Q: What does r2SCAN+rVV10 give for GeSb2Se6 (Cm, #8)?
A: The energy of formation is -0.2 eV/atom.

Q: What does r2SCAN+U give for CoThCl6 (P21/c)?
A: The energy of formation is -2.0 eV/atom.

Task: estimate the r²SCAN result for Al2O3 (Pna21) (no spin).
Answer: energy of formation -3.3 eV/atom
As measured, Al2O3 (κ, Pna21) has a formation enthalpy of -397 kcal/mol, or -3.44 eV/atom (298 K).

Q: What does r²SCAN give for Mg3W5Ag2 (P4/nmm)?
A: The energy of formation is -0.1 eV/atom.

Task: estimate the r²SCAN result for ZnBe3WN4 (R3m).
Answer: energy of formation -0.8 eV/atom

Task: estimate the r²SCAN result for LaMnSi2 (Cmcm).
Answer: energy of formation -0.7 eV/atom

Q: What does r²SCAN give for Al2N (Pmn21, #31)?
A: The energy of formation is -1.0 eV/atom.

Task: estimate the r²SCAN result for Ti4MoNi3 (Cmcm).
Answer: energy of formation -0.3 eV/atom

Q: What does r2SCAN+U give for NiTiMoO6 (C2/c)?
A: The energy of formation is -2.2 eV/atom.

Q: What does r²SCAN give for BaSrZrO4 (Pbcm, #57)?
A: The energy of formation is -3.4 eV/atom.

Q: What does HSE give for Cu2VO5 (P-1, #2)?
A: The energy of formation is -1.3 eV/atom.

Task: estimate the HSE06+D3 result for Ti2SeS2 (C2/c).
Answer: energy of formation -1.5 eV/atom

Q: What does r2SCAN+rVV10 give for CuMgCrTe3 (P21/m, #11)?
A: The energy of formation is -0.5 eV/atom.

Q: What does r²SCAN give for InTiN2 (P3, #143)?
A: The energy of formation is -0.9 eV/atom.

Q: What does r²SCAN give for Zr2AgSi (P4/n, #85)?
A: The energy of formation is -0.5 eV/atom.

Q: What does GGA-PBEsol give for Co3Al2 (I4/mmm, #139)?
A: The energy of formation is -0.4 eV/atom.

Task: estimate the r2SCAN+rVV10 result for Ac2O2Se (P63/mmc).
Answer: energy of formation -3.4 eV/atom

Task: estimate the r²SCAN result for YScO2 (R-3m, #166).
Answer: energy of formation -3.1 eV/atom

Task: estimate the r²SCAN result for Sc3ZrN (P-3m1, #164).
Answer: energy of formation -0.9 eV/atom

Q: What does r2SCAN+rVV10 give for HfNb2O7 (P-1)?
A: The energy of formation is -3.2 eV/atom.

Q: What does r²SCAN give for BaMo2O7 (barium dimolybdate) (P-1, #2)?
A: The energy of formation is -2.5 eV/atom.

Task: estimate the r2SCAN+rVV10 result for AgCuSF6 (P1, #1).
Answer: energy of formation -1.6 eV/atom

Task: estimate the r²SCAN result for Sc3Si5 (Fdd2, #43) (without spin polarization).
Answer: energy of formation -0.6 eV/atom
Experimentally, Sc3Si5 (AlB2 type, P6/mmm) has a formation enthalpy of -569 kJ/mol (298 K).

Q: What does r²SCAN give for ordered In0.5Ga1.5O3 (P21/c, #14)?
A: The energy of formation is -2.0 eV/atom.